{"formula": "elemental silver", "sg": "Fm-3m", "case": "Va_Ag-mediated Nb_Ag diffusion, path: the lowest for long-range travel", "xc": "DFT-PBEsol", "migration energy [eV]": 1.10}
{"formula": "tantalum disilicide", "sg": "P6_222", "case": "vacancy-mediated iron diffusion, substituting for Ta, as a complex with a vacant Ta site", "xc": "RPBE on r2SCAN geometries", "remark": "not checked against measurements; an upper bound; a lower path may be missing; activation energies built on it missed their lab check", "energy barrier for migration parallel to [010] [eV]": 5.15, "upper-bound activation energy for migration in three dimensions [eV]": 5.33, "energy of the highest solute–vacancy exchange transition state above the lowest-energy solute–vacancy pair [eV]": 3.75}
{"formula": "TiTaN2", "sg": "I41/amd", "case": "Na migration by the interstitial mechanism, an ordered alloy", "xc": "optB86b-vdW on r2SCAN geometries", "remark": "not checked against measurements", "energy barrier for migration parallel to [100] [eV]": 0.91, "activation energy for migration in three dimensions [eV]": 0.96, "solution energy at the highest saddle point, relative to bulk Na [eV]": 9.61, "relative energy of the true interstitial configuration, referenced to the most stable configuration with the atom on a host site [eV]": 0.27, "interstitial migration energy Em along a path that never takes a substitutional site [eV]": 0.67}
{"formula": "molybdenum mononitride", "sg": "Pnma", "case": "vacancy-mediated magnesium diffusion, substituting for Mo, with an Mo vacancy partner, cell setting b < c < a", "xc": "PBEsol on r2SCAN geometries", "remark": "not checked against measurements; the perfect host can distort, which makes this less sure; a structure wasn't relaxed in its final electronic state; activation energies built on it missed their lab check", "energy barrier for migration parallel to [010] [eV]": 3.23, "upper estimate of the hopping barrier for two-dimensional migration within the (100) plane [eV]": 3.40, "upper-bound activation energy for migration in three dimensions [eV]": 3.81, "energy of the highest solute–vacancy exchange transition state above the lowest-energy solute–vacancy pair [eV]": 1.54}
{"formula": "zirconium diboride", "sg": "P6/mmm", "case": "Cr_i migration", "xc": "optB86b-vdW on r2SCAN geometries", "remark": "not checked against measurements", "activation energy for migration in three dimensions [eV]": 1.07, "relative energy of the true interstitial configuration, referenced to the most stable configuration with the atom on a host site [eV]": 0.21, "interstitial migration energy Em along a path that never takes a substitutional site [eV]": 0.86}
{"formula": "diffusion of the substitutional Ru–V_Al complex along the [1-10]-axis Σ3 (112) symmetric tilt grain boundary of IrAl (CsCl type)", "xc": "RPBE", "remark": "not checked against measurements; the defect's lowest form includes an antisite, and might come apart; a path might leave an antisite behind; not relaxed in its magnetic state", "barrier height for diffusive migration along [1-10] [eV]": 2.26}
{"formula": "diffusion of the interstitial C along the coincidence interface of tetragonal WSi2(110) with Ta-terminated WC-type TaN(0001)", "case": "4:9 surface unit cells, twist angle 0.2°, in-plane strain in TaN of 3.1% and 2.3%", "xc": "RPBE", "remark": "the same calculation in r2SCAN missed its lab check; an idealized interface", "barrier height for diffusive migration along [-111] [eV]": 1.97, "in-plane diffusion barrier normal to [-111] [eV]": 2.11, "lowest-direction migration energy relative to bulk [eV]": 1.17, "migration barrier in the easiest direction minus the bulk's, plus the segregation energy [eV]": -2.86}
{"formula": "Ti", "sg": "P63/mmc", "case": "Ir migration by the vacancy mechanism, on Ti's site, paired with a vacancy of Ti", "xc": "RPBE on r2SCAN geometries", "remark": "not checked against measurements; a lower path may be missing", "migration energy in the (001) plane [eV]": 0.88, "energy of the highest solute–vacancy exchange transition state above the lowest-energy solute–vacancy pair [eV]": 0.88}
{"formula": "trimolybdenum silicide", "sg": "Pm-3n", "case": "vacancy-mediated platinum diffusion, substituting for Mo, as a complex with a vacant Mo site", "xc": "RPBE on r2SCAN geometries", "remark": "not checked against measurements; an upper bound; activation energies built on it missed their lab check", "energy barrier for migration parallel to [010] [eV]": 2.81, "upper-bound activation energy for migration in three dimensions [eV]": 3.01, "energy of the highest solute–vacancy exchange transition state above the lowest-energy solute–vacancy pair [eV]": 1.63}
{"formula": "NbSi2", "sg": "P6222", "case": "Co migration by the interstitial mechanism", "xc": "RPBE on r2SCAN geometries", "remark": "not checked against measurements", "energy barrier for migration parallel to [100] [eV]": 2.35, "activation energy for migration in three dimensions [eV]": 2.41, "solution energy at the highest saddle point, relative to bulk Co [eV]": 3.37}
{"formula": "ditantalum nitride", "sg": "P-31m", "case": "vacancy-mediated yttrium diffusion, substituting for Ta, as a complex with a vacant Ta site", "xc": "RPBE on r2SCAN geometries", "remark": "not checked against measurements; activation energies built on it missed their lab check", "migration energy in the (001) plane [eV]": 3.47, "upper-bound activation energy for migration in three dimensions [eV]": 4.06, "energy of the highest solute–vacancy exchange transition state above the lowest-energy solute–vacancy pair [eV]": 2.24}
{"formula": "niobium(IV) carbide", "sg": "Fm-3m", "case": "vacancy-mediated zinc diffusion, substituting for C, as a complex with a vacant C site", "xc": "RPBE on r2SCAN geometries", "remark": "not checked against measurements; the ideal crystal is unstable in this method; activation energies built on it missed their lab check", "activation energy for migration in three dimensions [eV]": 2.47, "energy of the highest solute–vacancy exchange transition state above the lowest-energy solute–vacancy pair [eV]": 2.47}
{"formula": "MoSi2", "sg": "I4/mmm", "case": "Nb migration by the vacancy mechanism, on Mo's site, paired with a vacancy of Mo", "xc": "PBEsol on r2SCAN geometries", "remark": "not checked against measurements; a structure wasn't relaxed in its final electronic state; an upper bound; activation energies built on it missed their lab check", "migration energy in the (001) plane [eV]": 6.24, "upper-bound activation energy for migration in three dimensions [eV]": 9.30, "energy of the highest solute–vacancy exchange transition state above the lowest-energy solute–vacancy pair [eV]": 5.50}
{"formula": "RuTi", "sg": "Pm-3m", "case": "vacancy-mediated rhenium diffusion, substituting for Ti, as a complex with a vacant Ti site", "xc": "PBEsol on r2SCAN geometries", "remark": "not checked against measurements; activation energies built on it missed their lab check", "activation energy for migration in three dimensions [eV]": 3.75, "energy of the highest solute–vacancy exchange transition state above the lowest-energy solute–vacancy pair [eV]": 3.75}
{"formula": "tantalum metal", "sg": "Im-3m", "case": "vacancy-mediated rhodium diffusion, substituting for Ta, as a complex with a vacant Ta site", "xc": "DFT-r2SCAN", "remark": "not checked against measurements", "activation energy for migration in three dimensions [eV]": 1.82, "energy of the highest solute–vacancy exchange transition state above the lowest-energy solute–vacancy pair [eV]": 1.82, "binding energy of the solute–vacancy pair (positive values mean binding) [eV]": 0.31}
{"formula": "tantalum mononitride", "sg": "P-62m", "case": "vacancy-mediated iron diffusion, substituting for Ta, as a complex with a vacant Ta site", "xc": "RPBE on r2SCAN geometries", "remark": "not checked against measurements; activation energies built on it missed their lab check", "energy barrier for migration parallel to [001] [eV]": 3.43, "upper estimate of the hopping barrier for two-dimensional migration within the (001) plane [eV]": 4.02, "upper-bound activation energy for migration in three dimensions [eV]": 4.45, "energy of the highest solute–vacancy exchange transition state above the lowest-energy solute–vacancy pair [eV]": 2.50}
{"formula": "ScAl", "sg": "Pm-3m", "case": "La migration by the vacancy mechanism, on Sc's site, paired with a vacancy of Sc", "xc": "DFT-r2SCAN", "remark": "not checked against measurements; the whole cell distorts, so it may depend on the cell's size; an upper bound; activation energies built on it missed their lab check", "activation energy for migration in three dimensions [eV]": 1.86, "energy of the highest solute–vacancy exchange transition state above the lowest-energy solute–vacancy pair [eV]": 1.30}
{"formula": "diffusion of the Al vacancy along the coincidence interface of IrAl(110) with O-terminated α-quartz SiO2(0001)", "case": "10:6 surface unit cells, twist angle 0°, in-plane strain in SiO2 of 1.4% and -0.6%", "xc": "DFT-r2SCAN", "remark": "this method missed its lab check; an idealized interface", "barrier height for diffusive migration along [001] [eV]": 2.61, "barrier height for diffusive migration along [1-10] [eV]": 2.08, "lowest-direction migration energy relative to bulk [eV]": -0.43, "migration barrier in the easiest direction minus the bulk's, plus the segregation energy [eV]": 1.25}
{"formula": "nickel disilicide", "sg": "Fm-3m", "case": "vacancy-mediated molybdenum diffusion, substituting for Ni, as a complex with a vacant Ni site", "xc": "optB86b-vdW on r2SCAN geometries", "remark": "not checked against measurements; an upper bound; activation energies built on it missed their lab check", "activation energy for migration in three dimensions [eV]": 2.76, "energy of the highest solute–vacancy exchange transition state above the lowest-energy solute–vacancy pair [eV]": 2.70}
{"formula": "bixbyite yttrium(III) oxide", "case": "Pd_i migration, path: the lowest for long-range travel, charge +2", "xc": "DFT-HSE06", "remark": "a change of spin could lower the barrier; not checked against measurements", "migration energy [eV]": 1.98, "migration volume ΔVm = ∂Em/∂P [Å^3]": 4.1}
{"formula": "diffusion of the interstitial O along the coincidence interface of Al3Sc(111) with two sheets of graphene", "case": "cell matching 3:16, misorientation 30°, strain on graphene 1.8%/1.8%", "xc": "rev-vdW-DF2", "remark": "the same calculation in r2SCAN missed its lab check; an idealized interface", "barrier height for diffusive migration along [10-1] [eV]": 0.98, "barrier height for diffusive migration along [-12-1] [eV]": 0.98, "lowest-direction migration energy relative to bulk [eV]": 0.48, "migration barrier in the easiest direction minus the bulk's, plus the segregation energy [eV]": -0.94}
{"formula": "niobium diboride", "sg": "P6/mmm", "case": "Re_i migration", "xc": "optB86b-vdW on r2SCAN geometries", "remark": "not checked against measurements", "migration energy in the (001) plane [eV]": 2.97, "upper-bound activation energy for migration in three dimensions [eV]": 3.52, "solution energy at the highest saddle point, relative to bulk Re [eV]": 11.53, "relative energy of the true interstitial configuration, referenced to the most stable configuration with the atom on a host site [eV]": 2.95, "interstitial migration energy Em along a path that never takes a substitutional site [eV]": 0.14}
{"formula": "rhombohedral lanthanum aluminum oxide", "case": "K_i migration, path: the lowest for long-range travel, charge +1", "xc": "DFT-PBEsol", "remark": "not checked against measurements", "migration energy [eV]": 1.43}
{"formula": "zinc-blende ZnS", "sg": "F-43m", "case": "In migration by the vacancy mechanism, path: the lowest for long-range travel, on Zn's site, paired with a vacancy of Zn, charge -1", "xc": "DFT-PBEsol", "remark": "not checked against measurements", "migration energy [eV]": 1.39}
{"formula": "diffusion of the pair of substitutional Cu and a vacancy on Rh sites in bulk CsCl-type RhAl", "xc": "DFT-PBEsol", "remark": "not checked against measurements", "Em [eV]": 3.48}
{"formula": "vanadium mononitride", "sg": "P-6m2", "case": "vacancy-mediated yttrium diffusion, V-site substitutional–vacancy pair, vacancy also on the V site", "xc": "PBEsol on r2SCAN geometries", "remark": "not checked against measurements; a structure wasn't relaxed in its final electronic state; activation energies built on it missed their lab check", "migration energy in the (001) plane [eV]": 3.13, "upper-bound activation energy for migration in three dimensions [eV]": 3.41, "energy of the highest solute–vacancy exchange transition state above the lowest-energy solute–vacancy pair [eV]": 1.25}
{"formula": "Nb4N3", "sg": "I4/mmm", "case": "La migration by the vacancy mechanism, on Nb's site, paired with a vacancy of Nb", "xc": "DFT-r2SCAN", "remark": "not checked against measurements; activation energies built on it missed their lab check", "migration energy in the (001) plane [eV]": 3.34, "upper-bound activation energy for migration in three dimensions [eV]": 4.56, "energy of the highest solute–vacancy exchange transition state above the lowest-energy solute–vacancy pair [eV]": 2.99}
{"formula": "interstitial N diffusion along the (101) twin boundary in MnP-type NiSi", "xc": "RPBE", "remark": "not checked against measurements; a path might leave an antisite behind; some host atoms leave their sites in the lowest form", "barrier height for diffusive migration along [010] [eV]": 1.43, "lowest-direction migration energy relative to bulk [eV]": 0.69, "migration barrier in the easiest direction minus the bulk's, plus the segregation energy [eV]": -0.79}
{"formula": "diffusion of the pair of substitutional Co and a vacancy on Si sites in bulk C11b WSi2", "xc": "DFT-PBEsol", "remark": "not checked against measurements", "Em [eV]": 0.38}
{"formula": "Ca vacancy on the Ca-terminated C15-Al2Ca(100) surface", "case": "unreconstructed, termination with the lowest surface energy", "xc": "DFT-PBEsol", "remark": "the same calculation in r2SCAN missed its lab check on pure metals' adatoms; this ideal face wouldn't be stable in equilibrium", "E_mig along the faster of two orthogonal surface directions [eV]": 1.47, "activation energy of diffusion, formation plus migration (along the faster of two perpendicular surface axes, stoichiometric crystal at 300 °C) [eV]": 1.77, "activation energy for migration along the slower of two orthogonal surface axes [eV]": 1.50, "activation energy of diffusion, formation plus migration (along the slower of two perpendicular surface axes, stoichiometric crystal at 300 °C) [eV]": 1.79}
{"formula": "zircon-type ZrSiO4", "case": "Ru_i migration, path: the lowest for long-range travel, charge +1", "xc": "DFT-r2SCAN", "remark": "a change of spin could lower the barrier; not checked against measurements", "migration energy [eV]": 1.33}
{"formula": "dimolybdenum carbide", "sg": "Pbcn", "case": "Li_i migration, cell edges ordered a < c < b", "xc": "PBEsol on r2SCAN geometries", "remark": "not checked against measurements", "activation energy for migration in three dimensions [eV]": 1.58, "solution energy at the highest saddle point, relative to bulk Li [eV]": 4.54}